crystal	symmetry	case	method	computed band gap E_g [eV]
Nb2MoO6 (niobium molybdenum oxide)	Pbcn	-	r2SCAN	0.41
ScNi2Al2Si (scandium nickel aluminum silicide)	Cmmm	NSP calculation	r2SCAN	0.00
ZnNbF6 (zinc niobium fluoride)	P-1	-	r²SCAN+rVV10	0.72
Fe18O25(OH)4	C2	-	r²SCAN+U+rVV10	2.37
KCuMoO4(OH)	Pnma	-	HSE06	3.96
Ti4Mn2InAl intermetallic	P-4m2	-	r2SCAN	0.00
barium zirconium selenide (BaZrSe3)	C2/m	NSP calculation	r²SCANh	0.60
Ir6Ge	P21/m	-	r2SCAN	0.00
CuIn2WO4 (copper indium tungsten oxide)	P2/m	-	r2SCAN	0.00
Zr4TaB2 (zirconium tantalum boride)	Cmc21	-	r2SCAN	0.00
Ti8Si (titanium silicide)	Cmmm	-	r2SCAN	0.00
Mg2InRuO6 (magnesium indium ruthenium oxide)	R3	-	HSE06	2.58
LiMnAs (lithium manganese arsenide)	P4/nmm	-	HSE06	1.38
NaGaCr4S8	F-43m	-	r2SCAN	1.60
CoTi2WN5 (cobalt titanium tungsten nitride)	Cm	-	HSE06	1.29
AlSi6 (aluminum silicide)	P-3m1	-	r2SCAN	0.00
TlAg2IO6	R-3	-	r²SCAN+rVV10	0.00
rubidium niobate (RbNbO3)	Fd-3m	-	HSE06	4.54
KCoO2 (potassium cobalt oxide)	I-42d	-	r²SCAN+U	1.30
Ni6MnFe2Si3O16	R3m	-	HSE06	2.20
Ni2InAlO5 (nickel indium aluminum oxide)	C2/m	-	r²SCAN+U	2.43
Y2CdS4	I-4m2	-	HSE06	1.61
BaTi2Sb2 (barium titanium antimonide)	I4/mmm	-	r2SCAN	0.00
Ba2MgIrO6 (barium magnesium iridium oxide)	P-3m1	-	HSE06	1.78